We ran DFT (r2SCAN) on Rb2Ag3P2 [P-3m1] and found that its atomic volume is 30 Å³ per atom. We ran DFT (r2SCAN) on AlLaTeO$_{6}$ [P312] and found that its formation energy per atom is -2.6 eV per atom. We ran DFT (r2SCAN) on RbGeCl$_{3}$ (rubidium germanium trichloride) [P2$_{1}$3] and found that its crystallographic density D$_{x}$ is 2.48 g/cm3, its decomposition energy ΔE$_{d}$ (compound minus competing phases) is 39 meV per atom and its E$_{coh}$ per atom is 3.18 eV per atom. We ran PBEsol, at 300 K with vibrations on NaPd2In [I4/mmm] and found that its PBEsol volume at 300 K including vibrational effects is 17.02 Å³ per atom.